Computed values

- scandium aluminum nitride (Sc5Al2N7) [#166]: MACE-MPA-0 (machine-learned potential) C44 136.5 GPa, Poisson's ratio (Voigt–Reuss–Hill average) 0.222, longitudinal acoustic velocity (polycrystalline average) 9.863 km s⁻¹, transverse acoustic velocity v_T in polycrystalline form 5.896 km s⁻¹, θ_D from the mean sound velocity 883.2 K
- InAl2As2Bi [#156], on the lattice of InAl2As2Sb: GGA-PBEsol density of states N(E) averaged over approximately E_F ± 0.2 eV 0.184 states/eV per atom, G_Hill 18.58 GPa, VRH-averaged elastic modulus E 50.26 GPa, C11 82.64 GPa, C12 43.08 GPa, C13 39.42 GPa
- tin lead silicide (Sn2PbSi2) [#160], on the lattice of Sn2GeSi2: GGA-PBEsol density of states N(E) averaged over approximately E_F ± 0.2 eV 0.131 states/eV per atom
- Mg2HgS2Se [Cm]: MACE-MPA-0 (machine-learned potential) lowest zone-centre optic mode frequency (negative when imaginary) 40.97 1/cm
- V3Au2Zn [I-42d]: GGA-PBE E_form 0.1 eV per atom
- GaAlNP [#25]: PET-OMat-S (machine-learned potential) (remark: without LO-TO splitting) highest-frequency Γ mode without LO–TO splitting 547 1/cm
- CsCl-type cesium iodide [#221]: SevenNet-l3i5 (machine-learned potential) E_form -1.6 eV per atom [experimental value: formation enthalpy = -349 kJ/mol (cubic)]
- lanthanum scandium niobium oxide (LaScNb2O8) [#82]: MACE-MPA-0 (machine-learned potential) E_form -3.2 eV per atom
- quartz-type boron phosphate, +2% biaxial strain in the (0001) plane: GGA-PBEsol E(ε) − E(0) 3.319 meV atom⁻¹, avg. in-plane stress (+ = tension) 3.202 GPa
- ScBi2AlO6 [R3], +1% biaxial strain in the (0001) plane: GGA-PBE E(ε) − E(0) 2.036 meV atom⁻¹, avg. in-plane stress (+ = tension) 2.803 GPa
- cobalt palladium silicide (Co2Pd3Si10) [#139]: r²SCAN density of states N(E) averaged over approximately E_F ± 0.4 eV 0.243 states/eV per atom
- ordered Sn0.125Si0.875 [#38]: DFT-LDA (remark: without LO-TO splitting) highest-frequency Γ mode without LO–TO splitting 498 1/cm